DFT results

Calculations on Nb2CSeS [No. 156] with r²SCAN+rVV10 yield a shortest Nb–C distance of 2.23 Å, a shortest Nb–S distance of 2.49 Å and a shortest Nb–Se distance of 2.62 Å.
Calculations on Rh2CoMg [No. 123] with r2SCAN yield a shortest Co–Rh distance of 2.56 Å and a shortest Mg–Rh distance of 2.70 Å.
Calculations on FeBaLiF6 [No. 149] with r²SCAN+U yield a shortest Fe–F distance of 1.94 Å, a shortest Li–F distance of 2.02 Å and a shortest Ba–F distance of 2.61 Å.
Calculations on ZnBa2Si2S7 [No. 15] with r²SCAN+rVV10 yield a shortest Si–S distance of 2.07 Å, a shortest Zn–S distance of 2.30 Å and a shortest Ba–S distance of 3.19 Å.
With r2SCAN, we obtain for MoSr3N4 [No. 31] a shortest Mo–N distance of 1.83 Å and a shortest Sr–N distance of 2.39 Å.
Calculations on Cu4RuZr5 [No. 123] with r2SCAN yield a shortest Zr–Cu distance of 2.80 Å and a shortest Zr–Ru distance of 2.82 Å.
Calculations on Y4Sb3Te [No. 221] with r²SCAN+rVV10 yield a shortest Y–Sb distance of 3.08 Å and a shortest Y–Te distance of 3.08 Å.
Calculations on Zn2Au2LaCa [No. 164] with r2SCAN yield a shortest Au–Zn distance of 2.63 Å, a shortest Ca–Zn distance of 3.18 Å and a shortest La–Au distance of 3.27 Å.
Calculations on Pt2Li3As [No. 141] with r2SCAN yield a shortest Li–Pt distance of 2.58 Å, a shortest Pt–As distance of 2.58 Å and a smallest lithium–lithium separation d_min of 2.59 Å.
Calculations on Nd3WO9B [No. 173] with r2SCAN yield a shortest B–O distance of 1.37 Å, a shortest W–O distance of 1.88 Å and a shortest Nd–O distance of 2.35 Å.
Calculations on Be2Ho2GeO7 [No. 113] with r2SCAN yield a shortest Be–O distance of 1.56 Å, a shortest Ge–O distance of 1.74 Å and a shortest Ho–O distance of 2.24 Å.
Calculations on Co2ZrP2 [No. 139] with r2SCAN yield a shortest Co–P distance of 2.19 Å and a shortest Zr–P distance of 2.85 Å.
With r2SCAN, we obtain for MgInGa [F-43m] a shortest In–Ga distance of 2.80 Å and a shortest Mg–Ga distance of 2.80 Å.
Calculations on CuNiBa6 [No. 163] with r2SCAN yield a shortest Ba–Ni distance of 3.12 Å and a shortest Ba–Cu distance of 3.27 Å.
With r2SCAN, we obtain for TiCuSr2S5 [No. 36] a shortest Cu–S distance of 2.22 Å, a shortest Ti–S distance of 2.40 Å and a shortest Sr–S distance of 2.92 Å.
Calculations on Sn6Co4Mg [No. 121] with r2SCAN yield a shortest Co–Sn distance of 2.49 Å and a shortest Mg–Co distance of 3.10 Å.